First-principles data

Compound; Case; Theory; Remark; Energy relative to 0.75 perovskite SrTiO3 + 0.25 perovskite YAlO3 [meV per formula unit]
perovskite SrTiO3 with 2 Sr replaced by Y and 2 Ti by Al in a supercell of 8 formula units; one quasi-random cell, stress-free; r²SCAN+rVV10; not checked against measurements; 164.6